Simulation summary

compound, case, method, remark, XPS chemical shift of Zr 3d5/2 from the substrate component [eV], Zr 3d5/2 initial-state shift vs. the substrate line [eV], "Zr 3d5/2 XPS shift due to final-state effects, measured from the substrate's own peak [eV]"
bare (1̄11) surface of monoclinic ZrO₂, "surface Zr atom (bonded to 6 O, and to O of the adsorbate; 1.4 Å below the adsorbate-free surface's top heavy atom) beside intact adsorbed MoO2Cl2, at a coverage of 0.75/nm²", r²SCAN ΔSCF on r²SCAN+rVV10 geometries, "its lab check passed, but had no case like this; at best metastable, as a reacted form is lower; less sure for a transition metal in a compound", -0.07, -0.12, 0.05